Computed values

| Crystal | Symmetry | Functional | Mean electron mass [electron masses] |
|---|---|---|---|
| Ba(BF4)F | Pmn21, orthorhombic | DFT (r2SCAN) | 0.61 |
| barium bismuth oxide | R3, rhombohedral | DFT (r2SCAN) | 2.80 |